Simulation summary

r2SCAN with half a core hole gives an O atom (neighbours Ga at 1.85 Å (which has 4 O), Ga at 1.94 Å (4 O), Zn at 1.96 Å (4 O)) in InGaZnO₄ in the amorphous state (melt-quench model no. 5, without defects, 1 eV smearing, energy calibration from the experimental ZnO peak position) (remark: not checked against measurements; a learned potential made the glass) an O K-edge XANES peak height (absolute cross section, peak 1 of 3) of 1.10 Mb, a σ_abs at O K-edge peak 2 of 3 of 1.27 Mb and an absolute height of the 3rd of 3 oxygen K-edge absorption peaks of 0.52 Mb.